Cleavage fracture on (001) planes in tetragonal silicon(IV) oxide [No. 92] (α-cristobalite structure) was studied in DFT-r2SCAN (remark: this method missed its lab check; may depend on the slab's thickness; the slab may have begun to change phase, so it may depend on the thickness; leaves out plastic flow and lattice trapping), where its lowest mode-I Griffith critical stress intensity K_G among all crack-front directions equals 0.315 MPa m^0.5 and its Griffith K_Ic for the toughest crack-front direction equals 0.316 MPa m^0.5.
Within r2SCAN ΔSCF on r2SCAN+rVV10 geometries, an F atom (bonded to Si; F-Si 1.58 Å) of intact adsorbed SiF4 on clean monoclinic HfO2(-111) surface (areal coverage of 0.76 per square nanometer) (remark: not checked against measurements; at best metastable, as a reacted form is lower) is found to have an E_B(F 1s) − E_B(F 1s, F bonded to Si in SiF4 gas) of -2.98 eV, an initial-state component of the F 1s binding energy shift with respect to F bound to Si in gaseous SiF4 of -1.65 eV and a F 1s core-level shift minus its initial-state part, relative to F bonded to Si in gas-phase SiF4 of -1.33 eV.
Within RPBE at r2SCAN's lattice, the Se_Si–S_Si complex in diamond cubic elemental silicon [No. 227] (charge state +2, C_3v symmetry) is found to have a mean bond length d_S–Si from the defect S to its 3 nearest Si atoms (64-atom host supercell, 1×1×1 k-mesh) of 2.291 angstrom.